Calculated properties

Task: estimate the hybrid DFT (HSE06) result for a calcium dopant on an aluminum site neighboring the nitrogen vacancy in AlN (aluminium nitride) (charge -1, spin 1/2, about C1 symmetry, nucleus: Ca with 4 N at 2.20 to 2.95 Å, part of the defect, 2.94 Å from the atom with the most spin) (remark: the isotropic part lacks core polarization).
Answer: isotropic ⁴³Ca hyperfine coupling a -2.36 MHz and anisotropic ⁴³Ca hyperfine constant b (A∥ = a + 2b) -3.14 MHz

Task: estimate the PBEsol on HSE06 geometries result for Ca on Ga's site next to Ge on Ga's site in wurtzite GaN [P63mc] (charge +1, spin 1/2, about C1 symmetry, nucleus: Ca with 4 N at 2.19 to 2.27 Å, part of the defect, 2.25 Å from the atom with the most spin) (remark: the isotropic part lacks core polarization).
Answer: isotropic ⁴³Ca hyperfine coupling a 3.22 MHz and anisotropic ⁴³Ca hyperfine constant b (A∥ = a + 2b) -4.90 MHz

Task: estimate the hybrid DFT (HSE06) result for a calcium dopant on a zirconium site in monoclinic zirconium oxide (charge -1, spin 1/2, about C1 symmetry, nucleus: Ca with 7 O at 2.21 to 2.42 Å, part of the defect, 2.28 Å from the atom with the most spin) (remark: this charge is never the stable one; the isotropic part lacks core polarization).
Answer: isotropic ⁴³Ca hyperfine coupling a 2.69 MHz and anisotropic ⁴³Ca hyperfine constant b (A∥ = a + 2b) -0.12 MHz

Task: estimate the hybrid DFT (HSE06) result for a calcium dopant on a hafnium site in monoclinic hafnium dioxide [P2_1/c] (charge -1, spin 1/2, about C1 symmetry, nucleus: Ca with 7 O at 2.20 to 2.41 Å, part of the defect, 2.28 Å from the atom with the most spin) (remark: this charge is never the stable one; the isotropic part lacks core polarization).
Answer: isotropic ⁴³Ca hyperfine coupling a 2.06 MHz and anisotropic ⁴³Ca hyperfine constant b (A∥ = a + 2b) -0.28 MHz